DFT results

compound	symmetry	case	functional	remark	result
Ti2GaN	-	(11-20) surface slab, ≈9-Å-thick layer, indices in the ordered crystal's lattice basis	HSE06	-	theoretical E_gap 0.00 eV
TiNbAu	P4/nmm	neutral Nb-on-Ti antisite, relative to the pure elements, supercell of 24 atoms	r²SCAN+SOC	doubtful: it includes the strain energy of another functional's geometry	formation energy E_f 0.50 eV
BeZnTe2	Cm	-	MACE-MPA-0 (machine-learned potential)	without LO-TO splitting	ω_max(Γ) 480 1/cm
NaFeH3	P63/mmc	-	PET-OMat-S (machine-learned potential)	without LO-TO splitting	ω_max(Γ) 1423 1/cm
ZnSbI	Cmcm	2D sheet, thickness 1 layer	rVV10	-	cleaving energy 0.29 J m⁻²
Ti3Mo2Al	P4/mmm	neutral Ti-on-Mo antisite, 24-atom simulation cell	r2SCAN	-	DOS within ~0.4 eV of E_F 0.938 states/eV per atom
Ge6SnSi3C6	Pm	-	r2SCAN	-	volume per atom 14.1 Å^3/atom
Ca2ScCu9	C2/m	(100) surface, 12.2 Å film	PBEsol	-	DOS within ~0.2 eV of E_F 0.491 states/eV per atom
Ba6Mo3WO18	R3	-	PBEsol	-	formation energy -2.67 eV/atom
AuAg4(110) slab	I4/m	13.6 Å thick film	HSE06	-	theoretical E_gap 0.00 eV
Ta2W3Mo2	-	(10-11) surface slab, thickness ≈ 11 Å, indices referred to the ordered cell, Nb substituted for the outermost Ta	PBEsol	-	work function Φ 3.86 eV
Y6BiSe5	C2/m	-	mBEEF	-	DOS within ~0.4 eV of E_F 0.450 states/eV per atom